Calculated properties

When the (001) face of molybdenum silicide Mo$_3$Si$_4$ [I4/mmm] (sites: 1) is calculated with RPA, on RPBE's structures, the RPA adsorption energy of C is 1.42 eV, the RPA adsorption energy of O is -0.37 eV and the RPA adsorption energy of C relative to that of O is 1.79 eV.